First-principles data

Compound & Symmetry & Case & Theory & Remark & Energy of formation [eV] \\
\hline
YScCu & I4mm & $\mathrm{Y_{Sc}}^{×}$ center, 27-atom cell, from the pure elements & N12 & doubtful: it includes the strain energy of another functional's geometry & 0.0 \\
Sc$_3$SnCN & P$\bar{3}$m1 & $\mathrm{Vac_{Sc}}^{×}$ center (next to 6 N), 36-atom cell, from the pure elements & PET-MAD-S 1.6 (machine-learned potential) & - & 3.8 \\
CaIr$_4$Si$_2$ & P4$_2$/mnm & $\mathrm{Vac_{Ir}}^{×}$ center, 28-atom cell, from the pure elements & GGA-PBEsol & - & 1.9 \\
Ca$_3$YHf$_2$As$_6$ & C2/m & $\mathrm{Vac_{Ca}}^{×}$ center (site 2 of 2), 36-atom cell, from the pure elements & GGA-PBEsol & - & 4.6 \\
Nb$_2$VCN$_2$ & P3m1 & $\mathrm{N_{i}}^{×}$ center, 48-atom cell, from the pure elements & PET-OMat-S (machine-learned potential) & - & 3.3 \\
Sc3IrO6 & R-3 & neutral Sc vacancy, 40-atom cell, from the pure elements & GGA-PBEsol & doubtful: two programs disagree under PBEsol & 8.2 \\
MgZnAl & P31m & $\mathrm{Al_{Zn}}^{×}$ center (next to 3 Al and 6 Mg), 27-atom cell, from the pure elements & r2SCAN meta-GGA & - & 0.3 \\
TiPdNi$_4$ & F$\bar{4}$3m & $\mathrm{Vac_{Ni}}^{×}$ center, 24-atom cell, from the pure elements & GGA-PBEsol & - & 1.6 \\
Co$_2$Te$_2$ClBr & Pmm2 & $\mathrm{Vac_{Te}}^{×}$ center (site 2 of 2), 24-atom cell, from the pure elements & HSE06 hybrid DFT & doubtful: it includes the strain energy of another functional's geometry & -0.6 \\
Co$_3$Si$_2$ & P$\bar{6}$m2 & $\mathrm{Vac_{Si}}^{×}$ center (8-fold site), 30-atom cell, Co-rich & GGA-PBEsol & - & 3.1 \\
HfZrNbN3 & P-6m2 & neutral Zr vacancy, 48-atom cell, from the pure elements & MS1 & doubtful: it includes the strain energy of another functional's geometry & 3.1 \\
Y$_6$As$_5$S & C2/m & $\mathrm{S_{i}}^{×}$ center, 36-atom cell, from the pure elements & rMS-RPBEl & doubtful: it includes the strain energy of another functional's geometry & 2.0 \\